Calculated properties

Q: What does DFT (r2SCAN) give for a (010)-oriented surface of Hf4CN (Cmmm) (3.8 Å thick)?
A: The surface energy σ is 2.34 J/m².

Task: estimate the DFT (PBEsol) result for Ir replacing Pt in Cu3Au-type TiPt3 (1/24 substitution).
Answer: energy of substitution 0.06 eV

Q: What does HSEsol give for a (100)-oriented surface of Rb2RuCl5Br (I4mm) (3.5 Å thick)?
A: The magnetization M is 0.22 Bohr magnetons per atom.

Q: What does r2SCAN+rVV10 give for TiAu2 (I4/mmm)?
A: The density of states within about 0.4 eV of the Fermi energy is 0.498 states/eV per atom, the spin polarization near the Fermi level is 42.38 % and the largest local magnetic moment (spin contribution) is 0.466 Bohr magnetons.

Q: What does DD-PBE0 give for Te replacing Se (site 1 of 2) in AuBiOSe (P21) (1/8 substitution)?
A: The calculated widest gap in the density of states around E_F is 1.067 eV and the calculated highest occupied to lowest unoccupied eigenvalue gap is 1.067 eV.

Q: What does hybrid DFT (HSE06) give for Au4Cu2Zn3 (C2/m)?
A: The density of states within about 0.2 eV of the Fermi energy is 0.232 states/eV per atom.

Q: What does PBEsol+DMFT give for MnAl (P4/mmm)?
A: The largest lasting magnetic moment of any d shell in the paramagnetic regime is 2.261 Bohr magnetons and the maximum equal-time d-shell moment is 2.756 Bohr magnetons.

Task: estimate the hybrid DFT (HSE06) result for a neutral Nb vacancy in trigonal lithium niobate (40 atoms per supercell, pure elements as reference) (remark: doubtful: it includes the strain energy of another functional's geometry).
Answer: E_form 18.68 eV

Task: estimate the r2SCAN+D3(BJ) result for a (110)-oriented surface of Hf5In3 (P4/mmm) (6.5 Å thick).
Answer: density of states within about 0.2 eV of the Fermi energy 1.119 states/eV per atom

Q: What does rVV10 give for a nanosheet of CrSeI (Pmmn) (1-layer slab)?
A: The VBM depth below vacuum is 5.61 eV.

Task: estimate the optB88-vdW result for Ge replacing Te in 1T-platinum ditelluride (1/18 substitution) (remark: doubtful: it includes the strain energy of another functional's geometry).
Answer: energy of substitution 0.24 eV

Q: What does OFR2 give for Pb substituting for Al (14-fold site) in PtNi2Al3 (P4/mmm) (1 in 12) (remark: doubtful: it includes the strain energy of another functional's geometry)?
A: The energy of substitution is 2.81 eV.

Task: estimate the DFT (r2SCAN) result for a (100)-oriented slab of ordered Mn2Ga0.5Al0.5 (thickness ≈ 8 Å, indexed as {110} in the underlying tetragonal cell) (remark: doubtful).
Answer: work function 4.58 eV

Q: What does DFT (PBEsol) give for Co3PdNi2 (P-6m2) (remark: without LO-TO splitting)?
A: The highest phonon wavenumber at q = 0 (without LO–TO splitting) is 303 cm^-1.

Task: estimate the PBEsol+DMFT result for Os replacing Fe in MgHfFe4 (F-43m) (1/16 substitution).
Answer: largest lasting magnetic moment of any d shell in the paramagnetic regime 1.038 Bohr magnetons and maximum equal-time d-shell moment 2.010 Bohr magnetons

Task: estimate the HSE06+D3 result for As4SeS3Br4 (Cm) (remark: doubtful: the cell and its end members may not have kept one structure).
Answer: alloy formation enthalpy from the P21/m parent compounds AsSBr and AsSeBr -12.11 meV atom⁻¹